Calculated properties

| Compound | System | Theory | Remark | Result |
|---|---|---|---|---|
| amorphous SiO2 surface with an OH density of 4.1 nm⁻² | reaction O-H* + SiCl4 → O-SiCl3* + HCl, 1.45 nm² cell | rev-vdW-DF2//r²SCAN+rVV10 | not checked against measurements; one patch of a glass that a learned potential made; the slab has a lower form | E(adsorbed products) − E(separated reactants) -0.57 eV; ΔE, separated reactants → separated products -0.26 eV; desorption energy E_des of the gas-phase product 0.31 eV |
| bare Pt(111) slab | reaction MoCp2H2 → MoH(C5H5)2* + H* (MoCp2H2 = bis(cyclopentadienyl)dihydridomolybdenum), 1.07 nm² cell, gas at 10 Pa | transition-state theory on r²SCAN+rVV10 | this method missed its lab check on sticking probabilities; its electronic state is in doubt; the adsorbed molecule has a nearly broken bond; with estimated vibrations | log10 of the forward prefactor in s⁻¹ at 250 °C, with the adsorbed state as the initial state 13.7; log k (base 10, k in s⁻¹) for the surface reaction from the adsorbed state at 250 °C 3.8 |